Computed values

We ran r2SCAN ΔSCF on a Ga atom (with a share of the trapped electrons; neighbours O at 1.86, 1.89 and 1.92 Å; nearest metal Zn at 2.69 Å; 1.62 Å from the defect) at an O vacancy (charge 0; the missing O was bonded to 1 Ga and 3 Zn; nearest metals Ga at 1.6 Å, Zn at 1.8 Å, Zn at 1.8 Å, Zn at 3.1 Å and Ga at 3.4 Å) in a-InGaZnO4 (cooling rate 3 K/ps) (remark: not checked against measurements; a learned potential made the glass) and found that its Ga 2p core-level binding energy shift relative to the Ga average in the defect-free film is -0.50 eV. We ran LDA on substoichiometric polar Pca2_1 ZrO2 with uncompensated oxygen vacancies occupying 6.25% of the O sublattice (zero stress, Zr32O60 supercell, homogeneous switching via Pbcm with O atoms crossing the cation planes) (remark: the same calculation in r2SCAN+rVV10 missed its lab check; real films switch at far lower fields) and found that its intrinsic coercive field from max. dE/dP along the path, forward switching is 9.2 MV/cm and its homogeneous-switching coercive field from the path's steepest slope, backward is 8.9 MV/cm. We ran HSE06 (relaxed in HSE06) on fluorine substituting for oxygen in amorphous indium zinc oxide with In:Zn = 1:2 (O site, pre-defect bonds to Zn of 1.86/1.90/1.90 Å, EF = EC, vs. ½F2 and ½O2) (remark: a learned potential made the glass; not checked against measurements; one site in one model) and found that its E_f (q = +1) is -1.33 eV and its E_f (q = -1) is 0.97 eV. When a substitutional S impurity at the O site (S_O) in WO3 (tungsten oxide) (P2_1/c, #14) (4e Wyckoff site, 2 W neighbours, mean distance 1.97 Å) is calculated with r²SCAN, the Bader charge of the S atom in charge state +6 is 2.56 e, the Bader charge of the S atom in charge state +4 is 1.32 e and the Bader charge of the S atom in charge state 0 is -0.65 e. When positive (interstitial-type) Frank partial with an Zn interstitial in Si (Fd-3m, #227) (Burgers vector 1/3⟨111⟩, line along ⟨110⟩, fault plane (111), core structure: 5/7 ring, with every atom fourfold, one defect per 15.4 Å of line) is calculated with r²SCAN (remark: this method missed its lab check), the binding energy to the dislocation (positive = attractive) at a Fermi level 0.16 eV above the VBM is 1.11 eV and the binding energy to the dislocation (positive = attractive) at a Fermi level 0.42 eV above the VBM is 1.35 eV. We ran DD-RSH-CAM on Zr on Y's site in YAG (Y3Al5O12) (Ia-3d) (remark: less sure for a partly filled d or f shell; the host's gap may be too wide; this method missed its lab check) and found that its (+/0) level relative to the valence band maximum is 6.07 eV and its (+/0) level's depth below the conduction band minimum is 2.02 eV. We ran rev-vdW-DF2 on Al(CH3) adlayer on the Rh(111) surface (in-plane cell area 1.01 nm²) (remark: not checked against measurements) and found that its average formation energy per adsorbate with respect to solid Al, CH4 gas and H2 gas, 9.9 adsorbates/nm² is -1.14 eV and its average formation energy per adsorbate with respect to solid Al, CH4 gas and H2 gas, 11.9 adsorbates/nm² is -0.60 eV. When the reaction Al(hfac)* + Hhfac(g) → Al(hfac)2* + H* (on O) at a top Al atom (originally bonded to 3 O) on pristine α-Al2O3(0001) (surface area of 1.37 nm² per cell) is calculated with HSE06-D3(BJ)//r2SCAN+rVV10 (remark: not checked against measurements; crowded by its periodic images), the reaction energy of ligand uptake is -2.34 eV. When cubic zinc-blende GaN with 16.7% of the cations substituted by Zn and 16.7% by Si (fully relaxed Ga32Zn8Si8N48 supercell, one special quasi-random structure) is calculated with r2SCAN+rVV10 (remark: not checked against measurements), the unit-cell parameter a is 4.445 Å. When the reaction in water in which peracetic acid oxidizes the Si–Si bond of SiH(SiH3)F–SiH3 (a molecular model of silicon) (extra explicit H2O: 3, etchant: 1 mol/L, reaction type: multistep oxidation) is calculated with PBE0-D3(BJ)/SMD//B3LYP-D4 (remark: this method missed its lab check; the change with temperature is unreliable), the log10 of the pseudo-first-order Eyring rate constant per bond in s⁻¹ at 80 °C and 1 mol/L etchant is 1.9. We ran r2SCAN+rVV10//rev-vdW-DF2 on SiH3(ads) on CoSi(100) with Co/Si termination (remark: the same calculation in rev-vdW-DF2 missed its lab check; the slab's lower magnetic state isn't used) and found that its formation energy (reference species: SiH4(g), H2(g)) is -1.45 eV. We ran ωB97M-V/SMD//B3LYP-D4 with 12 explicit outer waters on the aqueous species Cu(C2H7NO)2⁺ (linear, singlet, ligand bound by 2 amine N, protonated at alcohol O ×2; ligand, in any protonation state: ethanolamine) and found that its net IAO charge on the outer-sphere waters is -0.01 e. When a substitutional Br impurity at the O site (Br_O) in zircon-type ZrSiO4 is calculated with HSE (remark: this method missed its lab check), the max. stable charge state q is 1 e and the lowest stable charge state is -1 e. When fluorine substituting for oxygen in amorphous gallium zinc oxide with Ga:Zn = 1:5 (defect charge +1, fluoride anion with Ga–F and Zn–F bonds of 1.86 and 2.08 Å, respectively) is calculated with r²SCAN (remark: a learned potential made the glass), the harmonic wavenumber of the highest localised defect vibration (host immobilised) is 466 1/cm and the Bader effective charge of that F is -0.79 e. When the initial uptake of bis(cyclopentadienyl)ruthenium with no inhibitor on adsorbate-free Cu(111) against model SiOCH (methylated a-SiO2, 2.8 Si-bound CH3 and 1.4 OH per square nanometre) (partial pressure of the precursor: 10 Pa) is calculated with transition-state theory on r2SCAN+rVV10 (no better than guessing on published processes) (remark: this method missed its lab check on sticking probabilities; first steps on ideal surfaces, not a film's selectivity; one patch of a glass that a learned potential made; the slab may have a lower form; this approach missed its lab check on selectivity; uptake on Cu(111) may be too high; uptake on SiOCH may be too low), the base-10 logarithm of the uptake rate on Cu(111) relative to SiOCH at 150 °C is 18.2, the base-10 logarithm of the uptake rate on Cu(111) relative to SiOCH at 250 °C is 14.0 and the base-10 logarithm of the uptake rate on Cu(111) relative to SiOCH at 350 °C is 11.1. When a substitutional Rh impurity at the Si site (Rh_Si) in beta-SiC (q = +1, n_def = 1 × 10²⁰ cm⁻³, no scattering by free carriers) is calculated with HSE06 (partly with r2SCAN force constants) + T-matrix and Boltzmann transport (remark: the same calculation in r2SCAN missed its lab check on dopants that give free carriers; may not be converged in the phonon mesh; from a small supercell, whose images affect the defect strongly), the lattice thermal conductivity at 300 K with defect scattering from the mass difference only is 229 W m⁻¹ K⁻¹. We ran RPBE on a substitutional Ta impurity at the Ni site (Ta_Ni) in B2 NiAl (Pm-3m, #221) (remark: not checked against measurements) and found that its isotropic elastic dipole (positive for lattice expansion) is 11.7 eV. We ran B3LYP-D4/C-PCM on the transition state in the aqueous cleavage of the Si-O bond of Si(CH3)2(OH)-OSiH3 (a cluster model of a low-k organosilicate) by H3PO4 (3 further explicit waters, etchant at 1 mol/L, direct path with no adduct; at this point: Si-O forms, Si-O breaks and 2 H transfers) and found that its Si–O(leaving group) distance is 1.931 Å, its imaginary frequency magnitude is 392 1/cm, its internuclear distance of the nascent Si–O bond is 1.890 Å and its attack angle relative to the bond to the leaving group is 171 degrees. When the band of the rock of CH3 bonded to N (mixed with the symmetric N-C stretch of CH3 bonded to N; Si-N stretch of N bonded to two C and Si; the 5th highest in wavenumber of 6 such; one mode per cell) at the reacting site after the step O-H* + SiMe2(NMe2)2 → O-SiMe(NMe2)2* + CH4 on SiO2 (amorphous, surface OH: 4.1 nm⁻²) (in-plane cell area of 1.5 nm²) is calculated with rev-vdW-DF2 (remark: such values missed their lab check in r2SCAN+rVV10; one small patch, and a learned potential made the glass; the product may have lower forms), the wave number (harmonic) is 1001 1/cm. When P substituting for one Si atom at a depth of 3.2 Å in Si-terminated Mo3Si(110) is calculated with BEEF-vdW on rescaled rev-vdW-DF2 geometries (remark: the same calculation in rev-vdW-DF2 missed its lab check on pure metals), the ΔE_sub (P from PH3(g) − 3/2 H2(g), Si to Si(s)) is 0.40 eV. We ran r2SCAN+rVV10 on the ligand transfer F* + SiCl4 → Cl* + SiFCl3, which hands Cl to a top La atom (originally bonded to 9 F; already with 2 Cl in place of as many F) on LaF3 (0001) surface (surface area of 1.33 nm² per cell) (remark: not checked against measurements) and found that its E_ads before reaction (negative = bound) is -0.65 eV. When Pca2₁ HfO2 with 6.25% Te on the cation sites (zero stress, single Hf30Te2O64 SQS, homogeneous polarization switching via Pbcm, O ions crossing the cation planes) is calculated with r2SCAN+rVV10, the mean anion travel with respect to the cation sublattice is 0.710 Å and the mean effective charge of an anion over its switching displacement is -2.10 e. When the gas-phase reaction Ti(NEtMe)(OMe)3 → TiH(OMe)3 + MeN=CHMe is calculated with transition-state theory on ωB97M-V//PBE0-D3(BJ) (remark: not checked against measurements), the log10 of the HPL rate constant k∞ in s⁻¹ at 200 °C is -6.8, the log10 of the HPL rate constant k∞ in s⁻¹ at 300 °C is -3.4 and the log10 of the HPL rate constant k∞ in s⁻¹ at 400 °C is -0.9. When the dissociation of gaseous InCl2Br⁺ into InCl2 and Br⁺ is calculated with ωB97M-V//ωB97X-D3(BJ) (remark: not checked against measurements), the energy of dissociation at 0 K is 4.25 eV.